Simulation summary

Q: What does PBEsol give for the band of the O-H stretch of hydrogen-bonded OH bonded to Si (the lower in wavenumber of 2 such; one mode per cell) at the reacting site after the step O-H* + SiMe3(OMe) → O-SiMe2(OMe)* + CH4 on α-cristobalite SiO2(101) surface with 4.9 single silanol groups per nm² (lateral cell size 1.6 nm²) (remark: not checked against measurements; the product may have lower forms; rough, from few k-points)?
A: The infrared intensity (per cell, summed over both in-plane directions) is 1100 km/mol.

Task: estimate the r2SCAN+rVV10 result for the band of the skeletal bend at Mo bonded to five F and three Ru (mixed with the skeletal bend at Ru bonded to F and 9 Ru; one mode per cell) at the reacting site after the step MoF6 → MoF5* + F* on bare Ru(0001) (1.0 nm² cell) (remark: not checked against measurements; the product may have lower forms).
Answer: infrared intensity (per cell, field normal to the surface) 0.0 km/mol

Q: What does rev-vdW-DF2 give for the band of the bend of OH bonded to two Hf (the lower in wavenumber of 2 such; 3 modes per cell) at the reacting site before the step O-H* + TaCl5 → O-TaCl4* + HCl on hydroxylated monoclinic HfO2(-111) with terminal and bridging OH densities of 2.3 and 2.3 nm⁻² respectively (lateral cell size 1.3 nm²) (remark: not checked against measurements)?
A: The infrared intensity (per cell, field normal to the surface) is 69 km/mol.

Q: What does rev-vdW-DF2 give for the band of the As-Si stretch of Si bonded to As and three C (one mode per cell) at the reacting site after the step SiMe3(NMe2) → SiMe3* + NMe2* on bare InAs(110) (1.6 nm² cell) (remark: not checked against measurements; the product may have lower forms)?
A: The infrared intensity (per cell, field normal to the surface) is 6.3 km/mol.

Task: estimate the PBEsol result for the band of the antisymmetric C-H stretch of CH3 bonded to N (the lower in wavenumber of 2 such; 2 modes per cell) at the reacting site before the step N-Hf(NH2)(NEtMe)2* + NH3 → N-Hf(NH2)2(NEtMe)* + HNEtMe (earlier: Hf(NEtMe)4 binds at N-H and loses NEtMe as HNEtMe, then NH3 replaces the grafted group's NEtMe with NH2, releasing HNEtMe) on β-phase Si3N4 (0001) surface with areal densities of 6.0 NH2/nm² and 6.0 NH/nm² (lateral cell size 1.5 nm²) (remark: not checked against measurements).
Answer: infrared intensity (per cell, field normal to the surface) 36 km/mol

Q: What does r2SCAN+rVV10 give for the band of the Si-H stretch of SiH bonded to three Si (the higher in wavenumber of 2 such; one mode per cell) at the reacting site after the step Si-H* + Hf(MeCp)2Me(OMe) → Si-Hf(MeCp)2(OMe)* + CH4 on Si(100)-(2×1), with one H on each dimer atom (1.2 nm² cell) (remark: not checked against measurements; the product may have lower forms)?
A: The infrared intensity (per cell, field normal to the surface) is 9.2 km/mol.

Task: estimate the r2SCAN+rVV10 result for the band of the antisymmetric deformation of CH3 bonded to C (the lower in wavenumber of 2 such; one mode per cell) at the reacting site after the step ZnEt2 → ZnEt* + Et* on bare Mo(110) (1.1 nm² cell) (remark: not checked against measurements; the product may have lower forms).
Answer: infrared intensity (per cell, field normal to the surface) 0.0 km/mol

Task: estimate the PBEsol result for the band of the bend of OH bonded to Si (one mode per cell) at the reacting site after the step O-Si(SiCl3)Cl2* + H2O → O-Si(SiCl3)Cl(OH)* + HCl (earlier: Si2Cl6 binds at O-H and loses Cl as HCl; SiCl3 = trichlorosilyl) on a-InGaZnO4 terminated by OH at an areal density of 6.9 nm⁻² (lateral cell size 1.2 nm²) (remark: not checked against measurements; one small patch, and a learned potential made the glass; another conformer than in r2SCAN+rVV10; the product may have lower forms; rough, from few k-points).
Answer: infrared intensity (per cell, summed over both in-plane directions) 5.9 km/mol

Task: estimate the PBEsol result for the band of the bend of SH bonded to Hf and Zn (the 3rd highest in wavenumber of 4 such; one mode per cell) at the reacting site after the step S-H* + HfCl4 → S-HfCl3* + HCl on zinc-blende ZnS(110), with one H2S for each top Zn, a third of them split into SH and H (1.2 nm² cell) (remark: not checked against measurements; the product may have lower forms; rough, from few k-points).
Answer: infrared intensity (per cell, summed over both in-plane directions) 16 km/mol

Task: estimate the PBEsol result for the band of the antisymmetric deformation of CH3 bonded to N (mixed with the umbrella of CH3 bonded to N; the higher in wavenumber of 2 such; 16 modes per cell) at the reacting site after the step Ti(NMe2)4 → Ti(NMe2)3* + NMe2* on pristine Ir(111) slab (lateral cell size 1.0 nm²) (remark: not checked against measurements; the product may have lower forms).
Answer: infrared intensity (per cell, field normal to the surface) 14 km/mol

Task: estimate the r2SCAN+rVV10 result for the band of the rock of CH3 bonded to C (mixed with the skeletal bend at N bonded to two C and Hf; skeletal bend at Hf bonded to Ge and three N; the 3rd highest in wavenumber of 3 such; 2 modes per cell) at the reacting site after the step Ge-H* + Hf(NEtMe)4 → Ge-Hf(NEtMe)3* + HNEtMe on dimerized Ge(100) slab (2×1 reconstruction, one terminal H per dimer atom) (lateral cell size 1.3 nm²) (remark: not checked against measurements; the product may have lower forms).
Answer: infrared intensity (per cell, field normal to the surface) 1.3 km/mol

Task: estimate the rev-vdW-DF2 result for the band of the Mo-F stretch of F bonded to Mo (mixed with the Al-O stretch of OH bonded to two Al; one mode per cell) at the reacting site before the step O-H* + (O)2MoF4* → (O)3MoF3* + HF (earlier: MoF6 binds at O-H and loses F as HF, then the grafted group loses F as HF to another O-H) on surface-hydroxylated α-Al2O3(0001) with bridge-bonded OH at an areal density of 15.3 nm⁻² (lateral cell size 1.4 nm²) (remark: not checked against measurements; less sure, as it couples to atoms that were held).
Answer: infrared intensity (per cell, field normal to the surface) 0.1 km/mol

Q: What does PBEsol give for the band of the C-H stretch of CH bonded to two C and Ru (5 modes per cell) at the reacting site after the step RuCp2 → Ru(C5H5)* + C5H5* on pristine Cu(111) slab (lateral cell size 0.9 nm²) (remark: not checked against measurements; the product may have lower forms)?
A: The infrared intensity (per cell, field normal to the surface) is 1.6 km/mol.

Task: estimate the r2SCAN+rVV10 result for the band of the symmetric Hf-O stretch of O bonded to Hf and three La (mixed with the La-O stretch of O bonded to Hf and three La; one mode per cell) at the reacting site after the step O-H* + O-HfCl3* → (O)2HfCl2* + HCl (earlier: HfCl4 binds at O-H and loses Cl as HCl) on hydroxylated hexagonal La2O3(0001) surface with 10.0 OH/nm² (lateral cell size 1.2 nm²) (remark: not checked against measurements; one of several forms of this termination; the product may have lower forms).
Answer: infrared intensity (per cell, field normal to the surface) 62 km/mol